Measurements on SnO2 (P42/mnm) find a band gap of 3.6 eV (n-type). PBE+D3(BJ) predicts that stannic oxide (SnO2) in #154 has a calculated band gap of 1.63 eV.
DFT (PBEsol) gives ZrTa3Si8 in #38 a calculated band gap of 0.00 eV.